Simulation summary

formula; space group; system; functional; remark; result
gas-phase transition state leading from CH3CH2SH + Si(OCH3)(OSiH3)3 to Si(OH)(OSiH3)3 + CH3CH2SCH3; -; "singlet path; second reactant: a molecular model of a methoxy group; surface modeled: silica"; ωB97X-D3(BJ); -; "H-S distance (breaking bond) 1.83 Å; H-S Mayer bond order (breaking bond) 0.36; C-O distance (breaking bond) 2.05 Å; C-O Mayer bond order (breaking bond) 0.31; H-O distance (forming bond) 1.05 Å; H-O Mayer bond order (forming bond) 0.66"
α-cristobalite SiO2(101) with 4.9 NH2 per nm²; -; reaction N-H* + MoCl5 → N-MoCl4* + HCl, 1.63 nm² cell; rev-vdW-DF2//r2SCAN+rVV10; "not checked against measurements; the adsorbed by-product has given its proton to another atom; the slab has a lower form; the surface is metastable, as it has a lower form"; "reaction energy (from the separated reactants to the adsorbed products) -1.11 eV; desorption energy of the gaseous product 0.76 eV"
perovskite-structured LaScO3; -; (001) epitaxial film at a biaxial misfit strain of -1%, P21/m phase, pseudocubic axes chosen so that a ≤ b; LDA; "the same calculation in r2SCAN+rVV10 missed its lab check; r2SCAN+rVV10 missed a lab check of how strain shifts anatase's soft mode"; "soft-mode frequency along a 167 cm-1; soft-mode frequency along b 146 cm-1; soft-mode frequency along c 167 cm-1; soft-mode share of the ionic permittivity along a 0.25; soft-mode share of the ionic permittivity along b 0.57; soft-mode share of the ionic permittivity along c 0.31"
oxygen vacancy in amorphous In–Ga–Zn–O (In:Ga:Zn = 1:3:6); -; structure 1, 154 atoms per cell; HSE06 + transition-state theory with r2SCAN prefactors; "a learned potential made the glass; not checked against measurements"; "activation energy of the defect's diffusivity (charge +2, 100 to 400 °C) 1.67 eV; log10 of the diffusivity's Arrhenius prefactor in cm²/s (charge +2, 100 to 400 °C) -0.5"
a free-standing (100) film of 6 cation layers cut from polar orthorhombic (Pca21) Hf0.5Zr0.5O2; -; polar axis c, Hf and Zr in alternate planes, 1×2 cell, bare, doped with 2 Gd for Hf and 1 O vacancy per 51 Å² cell, dopants in the outermost cation layer at the face with the lower vacuum level before doping; one-shot HSE06 on r2SCAN+rVV10 orbitals and geometries; "not checked against measurements; the doped film is only metastable; the k-mesh can miss a band edge; 4f levels left out"; "ionisation energy (face with the higher vacuum level before doping) 8.36 eV; ionisation energy (face with the lower vacuum level before doping) 6.84 eV; electron affinity (face with the higher vacuum level before doping) 3.52 eV; electron affinity (face with the lower vacuum level before doping) 2.00 eV; calculated band gap (counting any surface states) 4.84 eV"
gas-phase reaction YOF⁻ → YF⁻ + O; -; -; ωB97M-V//ωB97X-D3(BJ); not checked against measurements; dissociation energy at 0 K 7.04 eV
a-HfO2 (6.7 OH/nm²); -; inhibitor layer of trimethoxy(propyl)silane (bound by Si(nPr)(OMe)3 + H* → SiC5H13O2* + CH4O), 1.19 nm² periodic slab model; ωB97M-V//r2SCAN+rVV10; "r2SCAN+rVV10 missed its lab check on layers' densities and losses; one patch of a glass that a learned potential made"; "reaction energy per added molecule (from 0 to 0.8 per nm²) -1.07 eV; reaction energy per added molecule (from 0.8 to 1.7 per nm²) -1.19 eV; reaction energy per added molecule (from 1.7 to 2.5 per nm²) -0.67 eV; reaction energy per added molecule (from 2.5 to 3.3 per nm²) 0.13 eV"
ScCuSi; No. 62; after r2SCAN structural relaxation, unit cell with b < a < c; LAK; -; "product ρλ of resistivity and mean free path (constant mean free path, along a) 58.1 ×10⁻¹⁶ Ω m²; product ρλ of resistivity and mean free path (constant mean free path, along b) 30.3 ×10⁻¹⁶ Ω m²; product ρλ of resistivity and mean free path (constant mean free path, along c) 30.1 ×10⁻¹⁶ Ω m²; product ρλ of resistivity and mean free path (constant mean free path, from the conductivity's mean over directions) 35.9 ×10⁻¹⁶ Ω m²"
imidazole adsorbed on 4H-SiC(0001), with one OH on each top Si atom; -; coverage 1.02 per nm², intact; r2SCAN+rVV10; an idealized termination; shortest hydrogen bond (O-H···N, from the surface's H to the acceptor) 1.77 Å
AlAs; No. 216; silicon on an aluminum site at an antiphase domain boundary lying on (110), after a lateral shift from the ideal structure, charge state +1; r2SCAN; "not checked against measurements; the reference site may not be converged"; segregation energy (on the site nearest the fault plane, negative if bound) -0.726 eV
non-crystalline InGaZnO4 formed by cooling at 270 kelvin per picosecond; -; Zn atom (bonded to 4 O at 1.87 to 2.03 Å), defect-free quenched configuration #1; LAK on r2SCAN geometries; "such values missed their lab check; a learned potential made the glass"; quadrupole coupling C_Q of ⁶⁷Zn 22.3 MHz
hydroxylated α-Al2O3(0001), with 15.3 bridging OH per nm²; -; reaction O-H* + MgCp2 → O-Mg(C5H5)* + CpH (first ligand exchange), 1.37 nm² cell; transition-state theory on rev-vdW-DF2//r2SCAN+rVV10; "r2SCAN+rVV10 missed its lab check on barriers; a higher saddle may lie on the way"; "log10 of the rate constant of crossing the barrier in s⁻¹ (from the adsorbed state, 100 °C) 0.9; log10 of the rate constant of crossing the barrier in s⁻¹ (from the adsorbed state, 200 °C) 3.4; log10 of the rate constant of crossing the barrier in s⁻¹ (from the adsorbed state, 300 °C) 5.0; log10 of the rate constant of crossing the barrier in s⁻¹ (from the adsorbed state, 400 °C) 6.1"
gas-phase reaction SeH(NiPr2) → Se + HNiPr2; -; -; r2SCAN-D4//PBE0-D3(BJ); not checked against measurements; reaction enthalpy at 298 K 118.8 kJ/mol
adsorbate-free Cu(111); -; "surface Cu atom (bonded to 2 H and 9 Cu; 0.1 Å above the adsorbate-free surface's top heavy atom) beside reacted GeH2 (split into Ge (on Cu) and 2 × H (on Cu)), surface coverage 1.14 nm⁻²"; r2SCAN+rVV10; other products may be lower; "shortest bond length Cu-H 1.72 Å; longest bond length Cu-H 1.73 Å; shortest bond length Cu-Cu 2.51 Å; longest bond length Cu-Cu 2.58 Å"
Sc-substituted AlN in the layered hexagonal phase, kept flat, with Sc at 41.7% cation-site occupancy; -; unstressed, disorder represented by a single Al28Sc20N48 quasirandom cell; HSE06 on r2SCAN+rVV10 geometries; not checked against measurements; "highest filled level relative to the wurtzite phase's (aligned at the anions) 1.28 eV; lowest empty level relative to the wurtzite phase's (aligned at the anions) -0.67 eV"
wurtzite GaN(0001) sandwiched between short-circuited W-terminated WN(0001) electrodes; -; 8 cation planes thick, NiAs-type WN strained to fit the film, single domain, planes counted from the interface that the polarization points away from; r2SCAN+rVV10; "not checked against measurements; an interface reacted"; "mean cation Bader charge in cation plane 7 1.29 e; mean cation Bader charge in cation plane 8 0.59 e"
isolated neutral Si–Pd atom pair; -; zero of energy at infinitely separated atoms, lowest electronic state obtained; scalar-relativistic CCSD(T); not checked against measurements; "interaction energy (0.5 Å apart) 1202.8 eV; interaction energy (0.6 Å apart) 686.3 eV; interaction energy (0.7 Å apart) 417.3 eV; interaction energy (0.9 Å apart) 162.5 eV; interaction energy (1 Å apart) 98.40 eV; interaction energy (1.1 Å apart) 59.26 eV"
amorphous 1:3:2 indium-gallium-zinc oxide; -; "Zn atom (bonded to 4 O; 3.29 Å from the defect) at an O vacancy (charge 0; the missing O was bonded to 3 Ga; nearest metals Ga at 1.4 Å, Ga at 1.6 Å, Ga at 3.3 Å, Zn at 3.3 Å and Zn at 3.3 Å)"; r2SCAN; "not checked against measurements; a learned potential made the glass; with the core hole its sign may differ"; "initial-state Zn 1s binding-energy shift (relative to its element's mean in the defect-free film) -0.10 eV; initial-state Zn 1s binding-energy shift (relative to the same atom without the defect) 0.09 eV"
pristine TiN(100); -; "F atom (bonded to C; one of 6 alike) of intact adsorbed hexafluoroacetylacetone (enol), surface coverage 0.86 nm⁻²"; PBEsol ΔSCF on r2SCAN+rVV10 geometries; "not checked against measurements; at best metastable, as a reacted form is lower"; core-level F 1s binding-energy shift (relative to F bonded to C in gaseous Hhfac, 1.34 Å from its heavy neighbour, after adding the adsorbate-free surface's work function) -3.65 eV
dissociation of aqueous [Fe(OH)(H2O)5]²⁺ into [Fe(OH)2(H2O)4]⁺ and H⁺; -; -; PBE0-D3(BJ)/SMD//B3LYP-D4 with no outer waters and a literature proton hydration energy; "the same calculation in ωB97M-V/SMD missed its lab check; the method's mean absolute error on like measurements is 4.1 log units"; pKa at 25 °C 2.2
solid C12H27S3Sb (SMILES CC(C)(C)[S][Sb]([S]C(C)(C)C)[S]C(C)(C)C); -; molecular crystal, space group P63, 2 formula units per primitive cell, an ordered model of a disordered crystal; rev-vdW-DF2; "this method missed its lab check on differences between like compounds; this functional's sublimation energies depend on the pseudopotentials"; "static sublimation energy (no vibrations) 130.9 kJ/mol; sublimation enthalpy at 298 K (estimated as the static energy minus 2RT) 126.0 kJ/mol; energy to separate the crystal into unrelaxed molecules 136.2 kJ/mol; energy change of a free molecule on relaxing from its shape in the crystal -5.3 kJ/mol"
gaseous SiMe3(NC4H8); -; NC4H8: pyrrolidino; PBE0-D3(BJ); -; "Si-C distance (centre to ligand) 1.870 Å; Si-N distance (centre to ligand) 1.731 Å; intrinsic atomic orbital charge on the central Si 1.29 e; Bader charge on the central Si 2.93 e"
Ru; P63/mmc; Zn on Ru's site at the top of the slip by 1/3[1-100] on (0001); r2SCAN; -; "Bader charge of Zn (on the site nearest the fault plane) 0.30 e; distance from Zn to its nearest atom (on the site nearest the fault plane) 2.635 Å; Bader charge of Zn (far from the fault) 0.32 e; distance from Zn to its nearest atom (far from the fault) 2.671 Å; relaxation volume (far from the fault) 0.2 Å³"
Zr5Pb3Si; P63/mcm; r2SCAN structure; PBEsol; -; "product ρλ of resistivity and mean free path (constant mean free path, along a) 33.0 ×10⁻¹⁶ Ω m²; product ρλ of resistivity and mean free path (constant mean free path, along c) 14.7 ×10⁻¹⁶ Ω m²; product ρλ of resistivity and mean free path (constant mean free path, from the conductivity's mean over directions) 23.3 ×10⁻¹⁶ Ω m²"